r2SCAN ΔSCF on HSE06 geometries predicts that an Al atom (bonded to 5 O at 1.72 to 1.95 Å; 2.5 Å from the defect's centre; 3.3 Å into the amorphous Al2O3 from the interface) at an O vacancy with added S (charge +4; 5.3 Å into the amorphous Al2O3 from the interface) in a stack of amorphous Al2O3 film on amorphous InGaZnO4 (remark: atoms' shifts narrowly missed their lab check; one small model of the interface; includes a wider rearrangement of the stack; atoms move off their sites; the frozen core made Al's shifts 12% off in test molecules) has an Al 2p core-level shift with respect to the mean binding energy in the interior of a-Al2O3 without the defect of 2.12 eV.
r2SCAN ΔSCF predicts that Al on Ga's site next to Be on Ga's site in β-Ga2O3 (space group C2/m) (charge -1, on the Ga site with 6 O at 1.94 to 2.07 Å and the Ga site with 4 O at 1.84 to 1.87 Å, atom: Al with 6 O at 1.87 to 1.99 Å, part of the defect) (remark: such values missed their lab check, which had only other elements) has an Al 2p binding energy minus that of aluminum substituting for gallium in charge state 0 of -0.40 eV, an initial-state term of ΔE_B(Al 2p) (reference: Al on the Ga site, defect charge 0) of -0.39 eV and a final-state component of the Al 2p CLS (vs. Al_Ga with q = 0) of -0.01 eV.
r2SCAN ΔSCF on HSE06 geometries gives an Al atom (bonded to 3 O at 1.73 to 1.88 Å and 1 Al at 2.81 Å; 1.5 Å from the defect's centre; 3.4 Å into the amorphous Al2O3 from the interface) at an O vacancy (charge 0; 4.3 Å into the amorphous Al2O3 from the interface) in a stack of Al2O3 on (001)-oriented Si (remark: atoms' shifts narrowly missed their lab check; one small model of the interface; the frozen core made Al's shifts 12% off in test molecules) an Al 2p core-level shift with respect to the mean binding energy in the interior of a-Al2O3 without the defect of -1.49 eV.
r2SCAN ΔSCF on HSE06 geometries predicts that an Al atom (bonded to 4 N at 1.89 to 1.91 Å; 3.9 Å from the defect's centre; 1.6 Å into the Al0.25Ga0.75N from the interface at the Ga face (0001) of GaN) at interstitial H (charge +1; 0.2 Å into the Al0.25Ga0.75N from the interface at the Ga face (0001) of GaN) in a stack of pseudomorphic Al0.25Ga0.75N on GaN(0001) (remark: atoms' shifts narrowly missed their lab check; one small model of the interface; the alloy is an ordered stand-in; the frozen core made Al's shifts 12% off in test molecules) has a defect-induced shift in the Al 2p binding energy of the same atom of 0.26 eV.